Simulation summary

Au5 Ba2 Pt5 (Pmmm), silver at the gold position (6-fold site), 1 out of 10; GGA-PBEsol; substitution energy 0.3 eV